orthorhombic CdInN3Ni9Sn (space group Amm2, #38) by r²SCAN → net magnetization 0.00 μB per atom